Calculated properties

formula & symmetry & system & functional & density of states N(E) averaged over approximately E$_F$ ± 0.4 eV [states/eV per atom] \\
\hline
LaY$_2$In & I-4m2 & neutral $\mathrm{v_{In}}$ center, 36-atom supercell & hybrid DFT (HSE06) & 0.969 \\